Simulation summary

[r2SCAN-D4//ωB97X-D3(BJ)] gas-phase protolysis TaCp(CO)4 + CH3OH → Ta(CH3O)(CO)4 + CpH (remark: the same calculation in ωB97M-V missed its lab check on activation energies; the saddle lies below the separated products): activation enthalpy at 298 K (from separated reactants, singlet path) = 84.9 kJ/mol
[rev-vdW-DF2] the reaction HF* → F* + H* on Al-terminated RuAl(100) precovered with 14.9 F per nm², 1.07 nm² cell (remark: this method missed its lab check on clean surfaces' barriers; the surface itself rearranges; the layer rearranges into a higher form than its reference, and a lower one may exist): activation barrier from the adsorbed reactant = 0.71 eV, reverse activation barrier from the separately adsorbed products = 1.70 eV, energy of the transition state relative to the gas-phase reactant = 0.39 eV
[HSE] orthorhombic HfO2 (Pca21, orthorhombic), Sc–N defect pair (Sc_Hf–N_O), charge +1, spin 1/2, on the O site with 3 Hf at a mean 2.10 Å, about C1 symmetry, nucleus: N with 1 O at 1.39 Å, 1 Sc at 2.08 Å and 1 Hf at 2.19 Å, part of the defect and with the most spin (remark: the electron may be partly the host's own): net p spin on the atom (in its PAW sphere) = 0.519 electrons
[harmonic transition-state theory on optB88-vdW//rev-vdW-DF2] reaction Rh(cod)(Cp)* → Rh(Cp)* + cod* on Rh(111) precovered with 1.3 (Cp) per nm², 1.57 nm² cell, cod: 1,5-cyclooctadiene (remark: the same calculation in rev-vdW-DF2 missed its lab check on clean surfaces' barriers; DFT didn't follow the whole path; may be too fast, as any rise to the separated fragments isn't counted): log10 of the forward rate constant in s⁻¹ (200 °C) = -1.2, log10 of the forward rate constant in s⁻¹ (300 °C) = 1.4, log10 of the forward rate constant in s⁻¹ (400 °C) = 3.3, log10 of the reaction probability per collision from the gas (300 °C, if the layer doesn't block it) = -5.8